transition-state theory on optB88-vdW//r²SCAN+rVV10 (no better than guessing on published processes) run on bare TiN(100) versus amorphous SiO2 with 4.1 OH per nm², initial uptake of MoCl5 after the inhibitor pivalic acid (100 Pa; a layer with a one-molecule gap in each cell wherever it stays), precursor at 10 Pa (remark: r2SCAN+rVV10 missed its lab check on sticking probabilities; first steps on ideal surfaces, not a film's selectivity; one patch of a glass that a learned potential made; the limits are for a further step that takes 1 s or no time; the slab has a lower form; this approach missed its lab check on selectivity; uptake on TiN(100) is rough) finished: lower limit of log10 of the uptake rate on TiN(100) over that on SiO2 (250 °C) = 1.9, upper limit of log10 of the uptake rate on TiN(100) over that on SiO2 (250 °C) = 3.2